DFT results

We ran TPSS on IrNi5 [Amm2] and found that its D(E) averaged from about 0.4 eV below to about 0.4 eV above EF is 1.567 states/eV per atom, its spin polarisation near the Fermi level is -48.50 % and its highest spin moment of any atom is 0.775 μ_B.

We ran GGA-PBEsol on Ag3Pt5 [Cm, monoclinic] and found that its D(E) averaged from about 0.4 eV below to about 0.4 eV above EF is 0.759 states/eV per atom.

We ran GGA-PBEsol on Mn2ZnC [R-3m] and found that its D(E) averaged from about 0.4 eV below to about 0.4 eV above EF is 0.698 states/eV per atom, its spin polarisation near the Fermi level is 4.72 % and its highest spin moment of any atom is 1.833 μ_B.

When ordered Mg0.8Zn0.2In [P-1, triclinic] is calculated with r²SCAN, the D(E) averaged from about 0.4 eV below to about 0.4 eV above EF is 0.360 states/eV per atom.

When YFeGe2 [R-3m] is calculated with optB86b-vdW (remark: not the ground state), the D(E) averaged from about 0.4 eV below to about 0.4 eV above EF is 0.817 states/eV per atom, the spin polarisation near the Fermi level is -38.51 % and the highest spin moment of any atom is 1.388 μ_B.

When InTa3 [Pm-3n, cubic] is calculated with r²SCAN, the D(E) averaged from about 0.4 eV below to about 0.4 eV above EF is 1.169 states/eV per atom.

We ran LDA on Zn6Rh3Ta2Hf [Cmm2, orthorhombic] and found that its D(E) averaged from about 0.4 eV below to about 0.4 eV above EF is 0.506 states/eV per atom.

We ran r²SCAN on Au substituting for Pd in BaPd3Ga2 [P6/mmm] (1 in 18) and found that its D(E) averaged from about 0.4 eV below to about 0.4 eV above EF is 0.351 states/eV per atom.

We ran r²SCAN on a neutral O vacancy (next to 1 Bi) in Gd6BiO12 [R-3] (38-atom cell) and found that its D(E) averaged from about 0.4 eV below to about 0.4 eV above EF is 0.004 states/eV per atom, its total spin moment ms of the cell is 84 μ_B and its highest spin moment of any atom is 6.919 μ_B.

When Ga9ScY2 [P4/mmm, tetragonal] is calculated with HISS, the D(E) averaged from about 0.4 eV below to about 0.4 eV above EF is 0.319 states/eV per atom.

When La2Ru2GeSi [P4mm] is calculated with HSE, the D(E) averaged from about 0.4 eV below to about 0.4 eV above EF is 0.562 states/eV per atom.

We ran r2SCAN+SOC on Cu incorporated on the Rh sublattice (site 2 of 3) in AgRh4La2As3 [C222, orthorhombic] (1/12 substitution) and found that its D(E) averaged from about 0.4 eV below to about 0.4 eV above EF is 0.530 states/eV per atom.

We ran HSE on AgNi4La2P3 [P-4m2, tetragonal] and found that its D(E) averaged from about 0.4 eV below to about 0.4 eV above EF is 0.346 states/eV per atom.

We ran r²SCAN on Cr incorporated on the Nb sublattice in RhNb [P4/mmm, tetragonal] (1/16 substitution) and found that its D(E) averaged from about 0.4 eV below to about 0.4 eV above EF is 0.770 states/eV per atom.

When a neutral Te self-interstitial in As2Te5 [C2/m, monoclinic] (cell size N_atoms = 35) is calculated with HSE06+D3(BJ), the D(E) averaged from about 0.4 eV below to about 0.4 eV above EF is 0.190 states/eV per atom.

We ran r²SCAN on Cd incorporated on the Ag sublattice in AgFe2S3 [Cmce, orthorhombic] (1/4 substitution) and found that its D(E) averaged from about 0.4 eV below to about 0.4 eV above EF is 0.693 states/eV per atom.

When neutral interstitial B in Pd5Sr2P2 [P4/mmm, tetragonal] (cell size N_atoms = 36) is calculated with HSE, the D(E) averaged from about 0.4 eV below to about 0.4 eV above EF is 0.242 states/eV per atom.

We ran GGA-PBEsol on a neutral Ga-on-Co antisite in Co2Ga2Sn [P-3m1] (30-atom cell) and found that its D(E) averaged from about 0.4 eV below to about 0.4 eV above EF is 0.533 states/eV per atom.

When a neutral Se vacancy in Pd2AgSe4 [Fd-3m] (56-atom cell) is calculated with r²SCAN, the D(E) averaged from about 0.4 eV below to about 0.4 eV above EF is 0.464 states/eV per atom.

When neutral interstitial H in Ge9C [Cm, monoclinic] (cell size N_atoms = 30) is calculated with HSE03, the D(E) averaged from about 0.4 eV below to about 0.4 eV above EF is 0.102 states/eV per atom.

When an atomically thin sheet of MnS2 (manganese disulfide) is calculated with GGA-PBEsol (remark: doubtful: the moment doesn't fit the electron count, so bands are partly filled on this k-mesh), the D(E) averaged from about 0.4 eV below to about 0.4 eV above EF is 0.402 states/eV per atom, the spin polarisation near the Fermi level is -27.07 % and the highest spin moment of any atom is 2.608 μ_B.

When V3Si [C2] is calculated with HSEsol, the D(E) averaged from about 0.4 eV below to about 0.4 eV above EF is 0.497 states/eV per atom.

We ran r²SCAN on As incorporated on the Ge sublattice in Ga3PtMg3Ge2 [P-62m, hexagonal] (As doping level: 25%) and found that its D(E) averaged from about 0.4 eV below to about 0.4 eV above EF is 0.166 states/eV per atom.

When Ge incorporated on the As sublattice in PdRuAs [F-43m, cubic] (1/16 substitution) is calculated with GGA-PBEsol, the D(E) averaged from about 0.4 eV below to about 0.4 eV above EF is 0.516 states/eV per atom.

We ran r²SCAN on Cu2SnSeTe2 [Cmc21] and found that its D(E) averaged from about 0.4 eV below to about 0.4 eV above EF is 0.248 states/eV per atom.

When Cd4PdZnPt6Y4 [Cm, monoclinic] is calculated with HSE, the D(E) averaged from about 0.4 eV below to about 0.4 eV above EF is 0.369 states/eV per atom.

We ran HLE17 on As [Imma] and found that its D(E) averaged from about 0.4 eV below to about 0.4 eV above EF is 0.090 states/eV per atom.

When Ge3Si [R-3] is calculated with LDA, the D(E) averaged from about 0.4 eV below to about 0.4 eV above EF is 0.190 states/eV per atom.

We ran r2SCAN+SOC on Bi incorporated on the Te sublattice in CdCu2GeSe2Te2 [Fmm2, orthorhombic] (1/8 substitution) and found that its D(E) averaged from about 0.4 eV below to about 0.4 eV above EF is 0.164 states/eV per atom.

We ran r2SCAN+SOC on Pt incorporated on the Au sublattice in CuAu2Pd5 [I4/mmm, tetragonal] (Pt doping level: 25%) (remark: doubtful: the k-mesh, or the interpolation on it, may be too coarse) and found that its D(E) averaged from about 0.4 eV below to about 0.4 eV above EF is 1.004 states/eV per atom.

We ran HSE12s+SOC on Ti incorporated on the Ta sublattice in AuIr2Ta2 [P4/mbm, tetragonal] (Ti doping level: 25%) and found that its D(E) averaged from about 0.4 eV below to about 0.4 eV above EF is 0.422 states/eV per atom.

We ran optB88-vdW on Ir incorporated on the Pd sublattice in Pd2Ti [I4/mmm, tetragonal] (1/18 substitution) and found that its D(E) averaged from about 0.4 eV below to about 0.4 eV above EF is 0.673 states/eV per atom.